Computed values

[DD-PBE0 on r2SCAN geometries] an extra Co atom in organosilicate glass (SiCOH) with one methyl group to three Si, charge +1, mean over cells (remark: not checked against measurements; the glass is a bond-switching model): overall barrier to travel 10 Å from the most stable position = 0.70 eV